orthorhombic GeS in Pnma, sheet, 1 layer
functional: DFT (LDA)
remark: doubtful: it relaxed to a cell whose proportions differ from the given one's by over 8%
cleavage energy Ecl: 0.57 J/m²

beta-GaSe, nanosheet, 2 layers
functional: PBE+D3(BJ)
cleavage energy Ecl: 0.31 J/m²

Sb2Te3 in R-3m, sheet, 1 layer
functional: PBE+D3(BJ)
cleavage energy Ecl: 0.48 J/m²

HfSSe in P3m1, sheet, 2 layers
functional: SevenNet-0+D3(BJ) (machine-learned potential)
cleavage energy Ecl: 0.45 J/m²

BN in P-6m2, sheet, 4 layers
functional: vdW-DF-cx
cleavage energy Ecl: 0.43 J/m²

Re3Se4Cl in P-1, #2, nanosheet, 2 layers
functional: r2SCAN+rVV10
remark: doubtful: it includes the strain energy of another functional's geometry
cleavage energy Ecl: 0.37 J/m²

GaS in P-6m2, #187, nanosheet, 3 layers
functional: DFT (LDA)
cleavage energy Ecl: 0.17 J/m²

ordered In0.5Ga0.5Se in Pm, #6, nanosheet, 2 layers
functional: MACE-MPA-0+D3(BJ) (machine-learned potential)
cleavage energy Ecl: 0.30 J/m²